DFT results

formula	symmetry	case	functional	transition level above valence band (0/-1) [eV]	transition level below conduction band (0/-1) [eV]
PtSnTe	Pca2₁	tin vacancy (V_Sn)	r2SCAN with HSE06 band edges	0.10	0.07